First-principles data

Within r²SCAN, La2Ti2SiO9 (C2/m, monoclinic) is found to have a dimensionless Fröhlich coupling strength for electrons of 7.51.